Lu₃O₄Br in #123 | r2SCAN+D3(BJ)-ATM | volume per atom: 16.0 A^3/atom
ZrSn₂S₂Se₄ in #156 | SCAN+rVV10 | hole effective mass (harmonic mean over directions): 0.606 m0
TaPd₂Al in #123 | PET-OMat-S (machine-learned potential) (remark: without LO-TO splitting) | highest Γ-point phonon frequency: 280 cm⁻¹
RbGaH₄ in #216 | r2SCAN meta-GGA | ρ: 2.458 g/cc | average nearest-neighbor distance: 1.841 Å | lattice parameter along the a axis: 7.549 Å | Rb-site bond length averaged over the 12 nearest neighbours: 3.139 Å
ScPtPd2 in P4/mmm | HISS | calculated energy gap: 0.00 eV
In4AlBi5 in I-4 | r2SCAN meta-GGA | volume per atom: 37.2 A^3/atom
ordered Cd₀.₈Mg₀.₂Se₀.₂Te₀.₈ in #160 | GGA-PBEsol | hole effective mass (harmonic mean over directions): 0.190 m0
YInCO in R-3m | GGA-PBEsol | incompressibility: 137 GPa
FeCo₃Ni₂ in #10 | r2SCAN meta-GGA | N(E) within ~0.2 eV of EF: 0.823 states/eV per atom | spin polarization near the Fermi level: -66.81 % | largest local magnetic moment (spin contribution): 2.921 μ_B
rhombohedral perovskite LaGaO₃, under biaxial strain of +3.6% in the (0001) plane, other dimensions fixed | GGA-PBEsol (remark: without LO-TO splitting) | highest Γ-point phonon frequency: 605 cm⁻¹
Zr3MoCu2 in P4/mmm | PET-OMat-S (machine-learned potential) | formation energy: -0.10 eV atom⁻¹
ordered Mo₀.₂₅W₀.₇₅ in #71, under biaxial strain of +2% in the (010) plane | r2SCAN meta-GGA | longest Mo bond length in the first coordination shell: 2.797 Å | out-of-plane strain ε⊥ for the (010) orientation: -1.628 %
CaHfTiPt₂ in #119 | r2SCAN meta-GGA | volume per atom: 21.4 A^3/atom
rhombohedral LaAlO₃, uniaxial strain ∥ [112̄0]: -1% | HSE06+BSE | index of refraction at 589 nm (excitons included): 2.165; vs experimental value: unstrained LaAlO3 (R-3c): refractive index 2 (single crystal, at 611 nm)
KBiSTe in #160 | DD-RSH-CAM | calculated energy gap: 2.12 eV
Cd3HgTl4Cl4 in I-42m, -1.2% biaxial strain in the (001) plane | r2SCAN meta-GGA (remark: without LO-TO splitting) | highest Γ-point phonon frequency: 114 cm⁻¹
BaB₂SiSe₆ in #1 | PET-MAD-S 1.6 (machine-learned potential) (remark: without LO-TO splitting) | highest Γ-point phonon frequency: 620 cm⁻¹
SnCl₃ in #12 | PBEsol+D3 | volume per atom: 29.3 A^3/atom
CdHgS2 in R3m | GGA-PBEsol (remark: doubtful: the gap is so narrow that the bands may be crossed or inverted) | calculated energy gap: 0.05 eV
AlB₂N₃ in #44 | HSE06 hybrid DFT | calculated minimum direct energy gap: 4.793 eV
La2LuSnN in P4/mmm | GGA-PBEsol | N(E) within ~0.2 eV of EF: 0.790 states/eV per atom | Hill shear modulus: 44.17 GPa | E_VRH: 112.2 GPa | C11: 150.3 GPa | C12: 24.80 GPa | C13: 55.95 GPa
Mg₄InNbO₈ in #216 | LAK | formation energy: -2.83 eV atom⁻¹
K₂BaSnI₆ in #146 | HSE06 hybrid DFT | volume per atom: 49.6 A^3/atom
Rb₂Cu₂HfS₄ in #21 | HSEsol | lowest ω_opt(Γ) (< 0 if imaginary): 49.29 cm⁻¹
CuAl₂PSe₂ in #119 | vdW-DF2 | volume per atom: 23.9 A^3/atom
ordered Hf₀.₅Zr₀.₅O₂ in #31 | GGA-PBEsol | volume per atom: 9.9 A^3/atom
MgGaAsO in Pca21 | optPBE-vdW | volume per atom: 17.5 A^3/atom
Be₅Pd in #216 | HSE06 hybrid DFT | volume per atom: 8.8 A^3/atom
ordered ZnS₀.₈Te₀.₂ in #156, uniaxial strain ∥ [11̄00]: -3% | r2SCAN meta-GGA | strain energy per atom: 5.402 meV per atom | uniaxial tensile stress (negative in compression): -2.674 GPa
Ta₄Cr₃ in #191 | r2SCAN meta-GGA (remark: without LO-TO splitting) | highest Γ-point phonon frequency: 308 cm⁻¹
NbSiSb in P4/nmm | MS1 | volume per atom: 18.0 A^3/atom
Fe₇Al₂ in #164, under biaxial strain of +3.6% in the (0001) plane | MACE-MPA-0 (machine-learned potential) | volume per atom: 12.7 A^3/atom